BiCa2Cl in R-3m, gap: own, wavelength: 2000, thickness: 500; r²SCAN+rVV10 with independent particles and r²SCAN+rVV10's gap; electronic permittivity by independent particles: 7.38
half-Heusler YPdSb in F-43m; r²SCAN+rVV10; density: 7.50 g/cm³; energy above competing phases: -130 meV/atom; cohesive energy: 5.10 eV/atom
O3Rb2Te in C2/m; DFT-HSE06 (remark: without LO-TO splitting); top optical phonon: 793 cm-1
cubic F6K2Si in Fm-3m; r²SCAN, of the electrons alone, at long wavelengths; refractive index: 1.365; birefringence: 0.000; vs experiment: refractive index = 1.339 (hieratite, cubic, at 589 nm)